Computed values

Calculations on a neutral Ru vacancy in LaRu3Si2 (space group P6/mmm) (Ru-rich) with DFT (r2SCAN) yield an unrelaxed defect formation energy of 1.95 eV and a total magnetic moment change ΔM of 0.0 μ_B.
Calculations on the V_S⁰ defect in triclinic Y₂CoS₂O₁₄Te₂ (space group No. 2) (sulfur chemical potential at its upper limit) with r2SCAN+U yield an unrelaxed defect formation energy of 14.91 eV and a total magnetic moment change ΔM of 0.0 μ_B.
Calculations on the V_Ag⁰ defect in tetragonal AlGaAg₂Te₄ (space group No. 82) (Ag-rich chemical potential, lattice site 2c, frac. coords. [0, 0.5, 0.25]) with r2SCAN+rVV10 yield an unrelaxed defect formation energy of 0.81 eV.
With DFT (r2SCAN), we obtain for the V_La⁰ defect in orthorhombic Co₂LaAsN (space group No. 63) (lanthanum chemical potential at its upper limit) an unrelaxed defect formation energy of 5.27 eV and a total magnetic moment change ΔM of 0.0 μ_B.
Calculations on the V_Zn⁰ defect in defect chalcopyrite In₂ZnSe₄ (zinc chemical potential at its upper limit) with r2SCAN+rVV10 yield an unrelaxed defect formation energy of 3.81 eV and a total magnetic moment change ΔM of 2 μ_B.
With DFT (r2SCAN), we obtain for the V_Pd⁰ defect in rhombohedral Cu₁₅Pd₂Y₂ (space group No. 166) (palladium chemical potential at its upper limit) an unrelaxed defect formation energy of 1.65 eV and a total magnetic moment change ΔM of 0.0 μ_B.
With DFT (r2SCAN), we obtain for the V_Pt⁰ defect in monoclinic PtP₂O₇ (space group No. 14) (2a site (0, 0, 0), Pt-rich conditions) an unrelaxed defect formation energy of 9.15 eV and a total magnetic moment change ΔM of 2 μ_B.
Calculations on the V_S⁰ defect in cubic ZnMg₃S₄ (space group No. 215) (sulfur chemical potential at its upper limit) with DFT (r2SCAN) yield an unrelaxed defect formation energy of 4.88 eV and a total magnetic moment change ΔM of 0.0 μ_B.
With r2SCAN+rVV10, we obtain for a neutral Zn vacancy in Ba2ZnAs2 (space group Ibam) (Zn-rich) an unrelaxed defect formation energy of 2.26 eV and a total magnetic moment change ΔM of 0.0 μ_B.
Calculations on the V_Li⁰ defect in monoclinic IrSr₃LiO₆ (space group No. 15) (lithium chemical potential at its upper limit) with DFT (r2SCAN) yield an unrelaxed defect formation energy of 3.68 eV.
Calculations on the V_C⁰ defect in 3R graphite (C) (carbon chemical potential at its upper limit) with r2SCAN+rVV10 yield an unrelaxed defect formation energy of 8.72 eV and a total magnetic moment change ΔM of 0.0 μ_B.
Calculations on a neutral W vacancy in WMoSe4 (space group P-6m2) (W-rich) with r2SCAN+rVV10 yield an unrelaxed defect formation energy of 5.59 eV and a total magnetic moment change ΔM of 0.0 μ_B.